DFT results

When TiFeCo2 (Fm-3m) (transition: Curie) is calculated with PBE force theorem, Monte Carlo, the magnetic ordering temperature TC (force theorem) is 1089 K. When HfFe2 (Fd-3m) is measured, the Curie temperature is 591 K (MgCu2 type). We ran PBE force theorem, Monte Carlo on C15 HfFe2 (Fd-3m) (transition: Curie) and found that its magnetic ordering temperature TC (force theorem) is 975 K. When MnCo2B (manganese cobalt boride) (Pnma, #62) (transition: Curie) is calculated with PBE force theorem, Monte Carlo, the magnetic ordering temperature TC (force theorem) is 852 K. We ran PBE force theorem, Monte Carlo on the Y-Co-Ni compound YCo4Ni (P6/mmm, #191) (transition: Curie) and found that its magnetic ordering temperature TC (force theorem) is 913 K. We ran PBE force theorem, Monte Carlo on Fe3PdN (Pm-3m) (transition: Curie) and found that its magnetic ordering temperature TC (force theorem) is 896 K. As measured, YCo5 (P6/mmm) has a Curie temperature of 995 K (CaCu5 type). When the Y-Co compound YCo5 (P6/mmm, #191) (transition: Curie) is calculated with PBE force theorem, Monte Carlo, the magnetic ordering temperature TC (force theorem) is 1031 K. When FePdCu (Imm2) (transition: Curie) is calculated with PBE force theorem, Monte Carlo, the magnetic ordering temperature TC (force theorem) is 939 K. When MnAlSi (manganese aluminum silicide) (P4/nmm, #129) (transition: Curie) is calculated with PBE force theorem, Monte Carlo, the magnetic ordering temperature TC (force theorem) is 434 K. We ran PBE force theorem, Monte Carlo on Fe7Co4Si5 (iron cobalt silicide) (Amm2, #38) (transition: Curie) and found that its magnetic ordering temperature TC (force theorem) is 831 K. We ran PBE force theorem, Monte Carlo on HfMnIr2 (Fm-3m) (transition: Curie) and found that its magnetic ordering temperature TC (force theorem) is 222 K. When NbCo4Pt5 (Pmmm) (transition: Curie) is calculated with PBE force theorem, Monte Carlo, the magnetic ordering temperature TC (force theorem) is 769 K. When Mn3Fe3Si2P (P-62m, #189) (transition: Curie) is calculated with PBE force theorem, Monte Carlo, the magnetic ordering temperature TC (force theorem) is 1008 K.